{"compound": "Mg3S2Se", "space_group": "Immm", "method": "r2SCAN+D3(BJ)", "remark": "without LO-TO splitting", "top zone-centre optical mode [cm-1]": 291}
{"compound": "CrCo2Zn", "space_group": "Fm-3m", "method": "PET-OMat-S (machine-learned potential)", "bulk modulus [GPa]": 197}
{"compound": "MgAu2Sn", "space_group": "P4/mmm", "method": "DFT (r2SCAN)", "remark": "doubtful", "mean Fermi speed [10⁵ m/s]": 11.98, "unscreened plasma energy averaged over polarisation directions [eV]": 8.798, "free-carrier plasma energy in the c direction [eV]": 9.839, "c-axis resistivity–mean free path product [10⁻¹⁶ Ω m²]": 7.304}
{"compound": "LaMnFeGe2", "space_group": "I-4m2", "method": "DFT (PBEsol)", "formation energy per atom [eV per atom]": -0.5}
{"compound": "In2AlGaAs2Sb2", "space_group": "Pm", "system": "(001) in-plane biaxial strain of +3%", "method": "DFT (PBEsol)", "remark": "without LO-TO splitting", "top zone-centre optical mode [cm-1]": 310}
{"compound": "C40 CrSi2", "space_group": "P6222", "lab value": "band gap 0.35 eV (C40, single crystal)", "method": "r2SCAN+rVV10", "theoretical VBM–CBM gap [eV]": 0.6}
{"compound": "Sc2SbS", "space_group": "R-3m", "method": "DFT (PBEsol)", "ΘD (elastic) [K]": 386.6}
{"compound": "stannite Cu2CoGeSe4", "system": "with the lattice vectors of Cu2CoSnSe4", "method": "hybrid DFT (HSE06)", "maximum atom-resolved spin moment [Bohr magnetons]": 2.471}
{"compound": "SiS2", "space_group": "P3221", "method": "hybrid DFT (HSE06)", "theoretical minimum vertical band gap [eV]": 3.709}
{"compound": "HfZrSn2S8", "space_group": "I-4m2", "method": "hybrid DFT (HSE06)", "theoretical VBM–CBM gap [eV]": 1.9}
{"compound": "CsRb2InBr4", "space_group": "P2/m", "system": "+1.2% [010] uniaxial strain", "method": "DD-r2SCANH", "theoretical VBM–CBM gap [eV]": 5.4}
{"compound": "In4Bi3P", "space_group": "P-43m", "method": "DFT (PBEsol)", "Voigt–Reuss–Hill shear modulus [GPa]": 15.21, "E_Hill [GPa]": 40.60, "maximum zone-centre vibrational frequency of the computational cell [cm-1]": 261.7, "enthalpy of mixing ΔH_mix from the F-43m end members InP and InBi [meV/atom]": 49.70, "Poisson's ratio (Voigt–Reuss–Hill average)": 0.334, "polycrystalline longitudinal sound velocity [km/s]": 3.011}
{"compound": "In2GaBi3", "space_group": "Cm", "method": "HSE12s+SOC", "cell volume per atom [Å3/atom]": 29}
{"compound": "KBiHf2O6", "space_group": "P4mm", "method": "DFT (r2SCAN)", "theoretical minimum vertical band gap [eV]": 3.592}
{"compound": "InGaAl4P6", "space_group": "P3m1", "system": "(0001) in-plane biaxial strain of -3%", "method": "revPBE0", "theoretical VBM–CBM gap [eV]": 2.1}
{"compound": "La2NiSi", "space_group": "R3m", "method": "hybrid DFT (HSE06)", "remark": "doubtful: it relaxed to a cell whose proportions differ from the given one's by over 8%", "formation energy per atom [eV per atom]": -0.6}
{"compound": "tetragonal CaWO4", "system": "(001) in-plane biaxial strain of +0.75%", "lab value": "unstrained CaWO4 (I41/a): static permittivity 10 (ceramic, microwave frequency, sintered 1150 C)", "method": "DFT (PBEsol)", "static εr": 12}
{"compound": "Ta3W5", "space_group": "Cmmm", "method": "DFT (r2SCAN)", "formation energy per atom [eV per atom]": -0.1}
{"compound": "MgPbSn2Te4", "space_group": "P2/m", "system": "(001) in-plane biaxial strain of +4.5%", "method": "DFT (r2SCAN)", "remark": "without LO-TO splitting", "top zone-centre optical mode [cm-1]": 148}
{"compound": "RuWCN", "space_group": "I41md", "method": "DFT (r2SCAN)", "theoretical VBM–CBM gap [eV]": 0.0}
{"compound": "PtNiRu2", "space_group": "P4/mmm", "method": "WC", "theoretical VBM–CBM gap [eV]": 0.0}
{"compound": "Mg2LaInSi", "space_group": "I4mm", "method": "DFT (PBEsol)", "ρ(300 K) [μΩ-cm]": 46}
{"compound": "ordered Au4Sn0.5Si0.5", "space_group": "P-42m", "method": "vdW-DF3-opt1", "density of states within about 0.4 eV of the Fermi energy [states/eV per atom]": 0.202}
{"compound": "Ca4Mg", "space_group": "I4/m", "method": "hybrid DFT (HSE06)", "remark": "without LO-TO splitting", "top zone-centre optical mode [cm-1]": 179}